Calculations on Al12Gd2Pt [P4/nbm] with PBE+U yield a lattice constant a of 5.990 Å and a lattice constant c of 16.27 Å.
Calculations on GaIn3Se3Te [Cm] (+2% strain applied along the [001] axis) with PBE+D3(BJ) yield a lattice constant a of 16.79 Å, a lattice constant b of 4.009 Å, a lattice constant c of 7.132 Å, a density of 5.454 g/cm³, a mean distance to the nearest neighbour of 2.631 Å and a shortest distance from Ga to its first shell of neighbours of 2.536 Å.